Calculated properties

Calculations on SmRu3B2 [P6/mmm] with r2SCAN (remark: doubtful: the cell isn't fully relaxed) yield a near-Fermi-level density of states (DOS, window half-width ≈ 0.4 eV) of 0.940 states/eV per atom, a spin polarization near the Fermi level of 46.94 % and a largest on-site spin moment of 5.411 μB.

With HSE06, we obtain for neutral antisite Se on the Te sublattice (Se(Te)) (site 3 of 3) in Pt4S2Se3Te3 [Pm] (cell size N_atoms = 24) a near-Fermi-level density of states (DOS, window half-width ≈ 0.4 eV) of 0.194 states/eV per atom.

With PBEsol, we obtain for a neutral N interstitial in Ca2MnPt4Ga3 [P-4m2] (30-atom cell) a near-Fermi-level density of states (DOS, window half-width ≈ 0.4 eV) of 0.466 states/eV per atom, a spin polarization near the Fermi level of -6.69 % and a total spin moment per cell of 10.87 μB.

With HSE06, we obtain for a neutral missing Pt atom (v(Pt)) in NbMo5Pt2 [P-4m2] (cell size N_atoms = 32) a near-Fermi-level density of states (DOS, window half-width ≈ 0.4 eV) of 0.797 states/eV per atom.